## near-interface C_O plus F in an a-Al₂O₃/a-InGaZnO₄ stack, 1.2 Å into the amorphous InGaZnO4 from interface 1
HSE06 results
remark: one site in one model; includes a wider rearrangement of the stack; an unsure charge correction; its depth differs with its charge; not checked against measurements
F binding energy relative to interstitial F 6.3 Å into a-InGaZnO₄, positive if bound, E_F at the VBM of a-InGaZnO₄: 1.13 eV
binding energy of F relative to interstitial F at 6.3 Å into the amorphous InGaZnO₄, positive for bound, E_F at the a-InGaZnO₄ midgap: 1.13 eV
binding energy relative to interstitial F 6.3 Å into amorphous InGaZnO₄, bound positive, Fermi level at the amorphous InGaZnO₄ conduction band edge: 1.04 eV